{"formula": "Co3Cu3Al2", "sg": "Amm2", "case": "+0.75% biaxial strain parallel to (001)", "xc": "PBEsol", "maximum first-shell Al–neighbour separation r_max [angstrom]": 2.574, "out-of-plane strain normal to (001) [%]": -0.682}
{"formula": "Ag5Al4", "sg": "Immm", "case": "+1.2% biaxial strain parallel to (010)", "xc": "r2SCAN", "maximum first-shell Al–neighbour separation r_max [angstrom]": 2.967, "out-of-plane strain normal to (010) [%]": -1.729}
{"formula": "Ti2MoWAg6Al6", "sg": "Fmmm", "case": "-2.4% [010] uniaxial strain", "xc": "PBEsol", "maximum first-shell Al–neighbour separation r_max [angstrom]": 2.899, "mean lateral strain ε_lat [%]": 0.862}
{"formula": "Ni4Ru3Al", "sg": "Pmmm", "case": "+1.5% biaxial strain parallel to (001)", "xc": "r2SCAN", "maximum first-shell Al–neighbour separation r_max [angstrom]": 2.611, "out-of-plane strain normal to (001) [%]": -1.847}
{"formula": "LaYAl2O6", "sg": "Imm2", "case": "-1.6% [100] uniaxial strain", "xc": "r2SCAN", "maximum first-shell Al–neighbour separation r_max [angstrom]": 1.934, "mean lateral strain ε_lat [%]": 0.352}
{"formula": "TaNb2Ni2Al7", "sg": "Cm", "case": "-1% biaxial strain parallel to (100)", "xc": "r2SCAN", "maximum first-shell Al–neighbour separation r_max [angstrom]": 3.010, "out-of-plane strain normal to (100) [%]": 0.525}
{"formula": "TiNbMoAl2", "sg": "P-1", "case": "-1% [001] uniaxial strain", "xc": "r2SCAN", "maximum first-shell Al–neighbour separation r_max [angstrom]": 3.121, "mean lateral strain ε_lat [%]": 0.354}
{"formula": "LaAlSe2", "sg": "Cm", "case": "at 1.5 GPa", "xc": "HSE06", "maximum first-shell Al–neighbour separation r_max [angstrom]": 2.582, "ΔV/V [%]": -2.447}
{"formula": "Na2Al2As3", "sg": "P21/c", "case": "-2.4% biaxial strain parallel to (010)", "xc": "HSE06", "maximum first-shell Al–neighbour separation r_max [angstrom]": 2.563, "out-of-plane strain normal to (010) [%]": 1.269}
{"formula": "InAlSe3", "sg": "Cmc21", "xc": "HSE06+D3", "maximum first-shell Al–neighbour separation r_max [angstrom]": 2.417}
{"formula": "La2Cu2AlGa5", "sg": "Amm2", "case": "+2.4% [001] uniaxial strain", "xc": "r2SCAN", "maximum first-shell Al–neighbour separation r_max [angstrom]": 2.670, "mean lateral strain ε_lat [%]": -0.841}
{"formula": "WAlO4", "sg": "Cmmm", "case": "-0.75% uniaxial strain along [010]", "xc": "r2SCAN", "maximum first-shell Al–neighbour separation r_max [angstrom]": 1.899, "mean lateral strain ε_lat [%]": 0.164}
{"formula": "Al4Se4TeS", "sg": "Pmm2", "xc": "r2SCAN", "maximum first-shell Al–neighbour separation r_max [angstrom]": 2.556}
{"formula": "Pt2Al", "sg": "Pnma", "case": "-1.2% biaxial strain parallel to (010)", "xc": "r2SCAN", "maximum first-shell Al–neighbour separation r_max [angstrom]": 2.916, "out-of-plane strain normal to (010) [%]": 1.316}
{"formula": "Zr3Rh2PdAlIn2", "sg": "Amm2", "xc": "r2SCAN", "maximum first-shell Al–neighbour separation r_max [angstrom]": 3.117}
{"formula": "IrCo2Cu2Al", "sg": "Imm2", "case": "under an applied pressure of 3 GPa", "xc": "PBEsol", "maximum first-shell Al–neighbour separation r_max [angstrom]": 2.697, "ΔV/V [%]": -1.520}
{"formula": "Co4Al3Ge", "sg": "Pmmm", "xc": "PBEsol", "maximum first-shell Al–neighbour separation r_max [angstrom]": 2.851}
{"formula": "BAl6P2As5", "sg": "Imm2", "xc": "r2SCAN", "maximum first-shell Al–neighbour separation r_max [angstrom]": 2.434}
{"formula": "CoGaAl2", "sg": "Cmcm", "case": "-2% biaxial strain parallel to (010)", "xc": "r2SCAN", "maximum first-shell Al–neighbour separation r_max [angstrom]": 2.406, "out-of-plane strain normal to (010) [%]": 1.463}
{"formula": "AlNbO4", "sg": "P21212", "case": "-1% biaxial strain parallel to (100)", "xc": "PBEsol", "maximum first-shell Al–neighbour separation r_max [angstrom]": 1.988, "out-of-plane strain normal to (100) [%]": 1.070}
{"formula": "In2GaAlSb2As2", "sg": "Cm", "case": "+0.8% [001] uniaxial strain", "xc": "r2SCAN", "maximum first-shell Al–neighbour separation r_max [angstrom]": 2.754, "mean lateral strain ε_lat [%]": -0.196}
{"formula": "Ti4Mn2Rh4Au2Al3Ga", "sg": "Fmm2", "xc": "r2SCAN", "maximum first-shell Al–neighbour separation r_max [angstrom]": 3.347}
{"formula": "Pd7Al3", "sg": "C2/m", "case": "-1.6% biaxial strain parallel to (010)", "xc": "r2SCAN", "maximum first-shell Al–neighbour separation r_max [angstrom]": 3.087, "out-of-plane strain normal to (010) [%]": 1.843}
{"formula": "AlBN2", "sg": "Pmm2", "xc": "r2SCAN+rVV10", "maximum first-shell Al–neighbour separation r_max [angstrom]": 1.808}